{"compound": "RbPbAs", "space_group": "P63mc, hexagonal", "method": "r2SCAN shifted to the HSE06 gap + SOC", "refractive index n (λ → ∞)": 3.39, "clamped-ion dielectric permittivity ε(∞)": 11.5, "589 nm refractive index": 3.48, "long-wavelength refractive-index anisotropy": 0.642, "birefringence at 589 nm": 1.060, "threshold energy for direct absorption of 1 per micrometer [eV]": 0.52}
{"compound": "RbNaRhCl6", "space_group": "P312, trigonal", "method": "r2SCAN+rVV10 shifted to the HSE06 gap", "refractive index n (λ → ∞)": 1.97, "clamped-ion dielectric permittivity ε(∞)": 3.87, "589 nm refractive index": 1.98, "long-wavelength refractive-index anisotropy": 0.143, "birefringence at 589 nm": 0.338, "threshold energy for direct absorption of 1 per micrometer [eV]": 1.54}
{"compound": "BaCdGa4O8", "space_group": "Imm2", "method": "r2SCAN shifted to the HSE06 gap", "refractive index n (λ → ∞)": 1.83, "clamped-ion dielectric permittivity ε(∞)": 3.36, "589 nm refractive index": 1.87, "long-wavelength refractive-index anisotropy": 0.025, "birefringence at 589 nm": 0.024, "νd": 33}
{"compound": "Fr2TiTe3O12", "space_group": "R-3m, rhombohedral", "method": "r2SCAN shifted to the HSE06 gap", "refractive index n (λ → ∞)": 1.98, "clamped-ion dielectric permittivity ε(∞)": 3.92, "589 nm refractive index": 2.04, "long-wavelength refractive-index anisotropy": 0.079, "birefringence at 589 nm": 0.097, "νd": 23}
{"compound": "ZrMo2O8", "space_group": "P-3m1, trigonal", "method": "r2SCAN+rVV10 shifted to the HSE06 gap", "refractive index n (λ → ∞)": 2.05, "clamped-ion dielectric permittivity ε(∞)": 4.18, "589 nm refractive index": 2.10, "long-wavelength refractive-index anisotropy": 0.033, "birefringence at 589 nm": 0.035, "νd": 25}
{"compound": "Sr2CaMoO6", "space_group": "Fm-3m, cubic", "method": "r2SCAN shifted to the HSE06 gap", "refractive index n (λ → ∞)": 2.10, "clamped-ion dielectric permittivity ε(∞)": 4.42, "589 nm refractive index": 2.18, "νd": 17, "threshold energy for direct absorption of 1 per micrometer [eV]": 3.83, "computed E_onset − Eg [eV]": 0.41}
{"compound": "ZrI4", "space_group": "C2/c, monoclinic", "method": "r2SCAN+rVV10 shifted to the HSE06 gap", "refractive index n (λ → ∞)": 2.36, "clamped-ion dielectric permittivity ε(∞)": 5.57, "589 nm refractive index": 2.63, "long-wavelength refractive-index anisotropy": 0.071, "birefringence at 589 nm": 0.102, "threshold energy for direct absorption of 1 per micrometer [eV]": 2.69}
{"compound": "Hg2SnSe4", "space_group": "I-42m, tetragonal", "method": "r2SCAN+rVV10 shifted to the HSE06 gap", "refractive index n (λ → ∞)": 2.91, "clamped-ion dielectric permittivity ε(∞)": 8.46, "589 nm refractive index": 3.21, "long-wavelength refractive-index anisotropy": 0.071, "birefringence at 589 nm": 0.157, "threshold energy for direct absorption of 1 per micrometer [eV]": 1.11}
{"compound": "K3NiO2", "space_group": "P42/mnm, tetragonal", "method": "r2SCAN shifted to the HSE06 gap", "refractive index n (λ → ∞)": 1.73, "clamped-ion dielectric permittivity ε(∞)": 3.00, "589 nm refractive index": 1.78, "long-wavelength refractive-index anisotropy": 0.064, "birefringence at 589 nm": 0.077, "νd": 21}
{"compound": "Tl3LaCe2Se6", "space_group": "C2/m, monoclinic", "method": "r2SCAN+rVV10 shifted to the HSE06 gap", "refractive index n (λ → ∞)": 2.46, "clamped-ion dielectric permittivity ε(∞)": 6.06, "589 nm refractive index": 2.59, "long-wavelength refractive-index anisotropy": 0.005, "birefringence at 589 nm": 0.001, "threshold energy for direct absorption of 1 per micrometer [eV]": 2.59}
{"compound": "Rb2B2Se7", "space_group": "C2/c", "method": "r2SCAN+rVV10 shifted to the HSE06 gap", "refractive index n (λ → ∞)": 2.25, "clamped-ion dielectric permittivity ε(∞)": 5.05, "589 nm refractive index": 2.39, "long-wavelength refractive-index anisotropy": 0.413, "birefringence at 589 nm": 0.545, "νd": 10}
{"compound": "C8H16N6O6S2", "space_group": "P-1", "method": "r2SCAN+rVV10 shifted to the HSE06 gap", "refractive index n (λ → ∞)": 1.69, "clamped-ion dielectric permittivity ε(∞)": 2.84, "589 nm refractive index": 1.71, "long-wavelength refractive-index anisotropy": 0.234, "birefringence at 589 nm": 0.259, "νd": 34}
{"compound": "(HBr)(Br2)", "space_group": "P-1, triclinic", "method": "r2SCAN+rVV10 shifted to the HSE06 gap", "refractive index n (λ → ∞)": 2.11, "clamped-ion dielectric permittivity ε(∞)": 4.47, "589 nm refractive index": 2.27, "long-wavelength refractive-index anisotropy": 1.116, "birefringence at 589 nm": 1.427, "threshold energy for direct absorption of 1 per micrometer [eV]": 2.98}
{"compound": "YbMgNiH4", "space_group": "P213", "method": "r2SCAN shifted to the HSE06 gap", "refractive index n (λ → ∞)": 2.68, "clamped-ion dielectric permittivity ε(∞)": 7.19, "589 nm refractive index": 3.13, "threshold energy for direct absorption of 1 per micrometer [eV]": 2.49, "computed E_onset − Eg [eV]": 0.19, "threshold energy for direct absorption of 10 per micrometer [eV]": 2.53}
{"compound": "BaSrCaMoO6", "space_group": "F-43m", "method": "r2SCAN shifted to the HSE06 gap", "refractive index n (λ → ∞)": 2.12, "clamped-ion dielectric permittivity ε(∞)": 4.50, "589 nm refractive index": 2.20, "νd": 18, "threshold energy for direct absorption of 1 per micrometer [eV]": 3.83, "computed E_onset − Eg [eV]": 0.39}
{"compound": "Cu2ZnSiTe2S2", "space_group": "C2", "method": "r2SCAN shifted to the HSE06 gap", "refractive index n (λ → ∞)": 2.83, "clamped-ion dielectric permittivity ε(∞)": 8.00, "589 nm refractive index": 3.22, "long-wavelength refractive-index anisotropy": 0.124, "birefringence at 589 nm": 0.239, "threshold energy for direct absorption of 1 per micrometer [eV]": 1.88}
{"compound": "alpha-Mg3Bi2", "space_group": "P-3m1", "method": "r2SCAN+rVV10 shifted to the HSE06 gap", "refractive index n (λ → ∞)": 3.96, "clamped-ion dielectric permittivity ε(∞)": 15.7, "589 nm refractive index": 4.91, "long-wavelength refractive-index anisotropy": 0.357, "birefringence at 589 nm": 0.073, "threshold energy for direct absorption of 1 per micrometer [eV]": 0.78}
{"compound": "Sr2NpHfO6", "space_group": "C2/m, monoclinic", "method": "r2SCAN shifted to the HSE06 gap", "refractive index n (λ → ∞)": 1.94, "clamped-ion dielectric permittivity ε(∞)": 3.77, "589 nm refractive index": 1.97, "long-wavelength refractive-index anisotropy": 0.020, "birefringence at 589 nm": 0.020, "νd": 41}
{"compound": "Nd3CoGaS7", "space_group": "P63, hexagonal", "method": "r2SCAN shifted to the HSE06 gap", "refractive index n (λ → ∞)": 2.51, "clamped-ion dielectric permittivity ε(∞)": 6.29, "589 nm refractive index": 2.74, "long-wavelength refractive-index anisotropy": 0.077, "birefringence at 589 nm": 0.329, "threshold energy for direct absorption of 1 per micrometer [eV]": 2.22}
{"compound": "Tl2CuCdCl6", "space_group": "I4/m, tetragonal", "method": "r2SCAN+rVV10 shifted to the HSE06 gap", "refractive index n (λ → ∞)": 2.08, "clamped-ion dielectric permittivity ε(∞)": 4.31, "589 nm refractive index": 2.30, "long-wavelength refractive-index anisotropy": 0.123, "birefringence at 589 nm": 0.255, "threshold energy for direct absorption of 1 per micrometer [eV]": 2.21}
{"compound": "Sr2CuTaO6", "space_group": "Fm-3m", "method": "r2SCAN shifted to the HSE06 gap", "refractive index n (λ → ∞)": 2.56, "clamped-ion dielectric permittivity ε(∞)": 6.56, "589 nm refractive index": 3.14, "threshold energy for direct absorption of 1 per micrometer [eV]": 2.54, "computed E_onset − Eg [eV]": 0.07, "threshold energy for direct absorption of 10 per micrometer [eV]": 2.58}
{"compound": "tetragonal BiOI", "method": "r2SCAN+rVV10 shifted to the HSE06 gap", "refractive index n (λ → ∞)": 2.64, "clamped-ion dielectric permittivity ε(∞)": 6.98, "589 nm refractive index": 2.85, "long-wavelength refractive-index anisotropy": 0.227, "birefringence at 589 nm": 0.292, "threshold energy for direct absorption of 1 per micrometer [eV]": 2.86}
{"compound": "RbOsNbO6", "space_group": "Cm, monoclinic", "method": "r2SCAN shifted to the HSE06 gap", "refractive index n (λ → ∞)": 2.59, "clamped-ion dielectric permittivity ε(∞)": 6.70, "589 nm refractive index": 3.85, "long-wavelength refractive-index anisotropy": 0.531, "birefringence at 589 nm": 3.018, "threshold energy for direct absorption of 1 per micrometer [eV]": 1.41}
{"compound": "Sr2SeF2", "space_group": "I4/mmm", "method": "r2SCAN shifted to the HSE06 gap", "refractive index n (λ → ∞)": 1.93, "clamped-ion dielectric permittivity ε(∞)": 3.72, "589 nm refractive index": 1.99, "long-wavelength refractive-index anisotropy": 0.085, "birefringence at 589 nm": 0.107, "νd": 22}
{"compound": "ordered Hg0.5Cd0.5Cl", "space_group": "R-3m, rhombohedral", "method": "r2SCAN+rVV10 shifted to the HSE06 gap", "refractive index n (λ → ∞)": 2.03, "clamped-ion dielectric permittivity ε(∞)": 4.13, "589 nm refractive index": 2.18, "long-wavelength refractive-index anisotropy": 0.203, "birefringence at 589 nm": 0.336, "threshold energy for direct absorption of 1 per micrometer [eV]": 2.92}
{"compound": "Pb2CdO2IBr", "space_group": "Cm, monoclinic", "method": "r2SCAN+rVV10 shifted to the HSE06 gap", "refractive index n (λ → ∞)": 2.31, "clamped-ion dielectric permittivity ε(∞)": 5.35, "589 nm refractive index": 2.43, "long-wavelength refractive-index anisotropy": 0.108, "birefringence at 589 nm": 0.134, "νd": 14}
{"compound": "La2MgPtO6", "space_group": "R-3", "method": "r2SCAN shifted to the HSE06 gap", "refractive index n (λ → ∞)": 2.18, "clamped-ion dielectric permittivity ε(∞)": 4.74, "589 nm refractive index": 2.23, "long-wavelength refractive-index anisotropy": 0.058, "birefringence at 589 nm": 0.061, "νd": 31}
{"compound": "Gd3InO6", "space_group": "Cmc21, orthorhombic", "method": "r2SCAN shifted to the HSE06 gap", "refractive index n (λ → ∞)": 2.01, "clamped-ion dielectric permittivity ε(∞)": 4.05, "589 nm refractive index": 2.05, "long-wavelength refractive-index anisotropy": 0.064, "birefringence at 589 nm": 0.071, "νd": 34}
{"compound": "Sn3F8", "space_group": "P21/c", "method": "r2SCAN+rVV10 shifted to the HSE06 gap", "refractive index n (λ → ∞)": 1.72, "clamped-ion dielectric permittivity ε(∞)": 2.97, "589 nm refractive index": 1.76, "long-wavelength refractive-index anisotropy": 0.043, "birefringence at 589 nm": 0.049, "νd": 27}
{"compound": "Ga2CrPuO8", "space_group": "Cmmm, orthorhombic", "method": "r2SCAN shifted to the HSE06 gap", "refractive index n (λ → ∞)": 2.48, "clamped-ion dielectric permittivity ε(∞)": 6.16, "589 nm refractive index": 2.73, "long-wavelength refractive-index anisotropy": 0.450, "birefringence at 589 nm": 0.577, "threshold energy for direct absorption of 1 per micrometer [eV]": 2.24}
{"compound": "IrTa(PO4)3", "space_group": "P1, triclinic", "method": "r2SCAN shifted to the HSE06 gap", "refractive index n (λ → ∞)": 1.90, "clamped-ion dielectric permittivity ε(∞)": 3.61, "589 nm refractive index": 1.51, "long-wavelength refractive-index anisotropy": 0.044, "birefringence at 589 nm": 0.198, "threshold energy for direct absorption of 1 per micrometer [eV]": 1.69}
{"compound": "RaPb3Cl8", "space_group": "Pm-3m, cubic", "method": "r2SCAN shifted to the HSE06 gap + SOC", "refractive index n (λ → ∞)": 2.02, "clamped-ion dielectric permittivity ε(∞)": 4.06, "589 nm refractive index": 2.09, "νd": 20, "threshold energy for direct absorption of 1 per micrometer [eV]": 4.24, "computed E_onset − Eg [eV]": 0.53}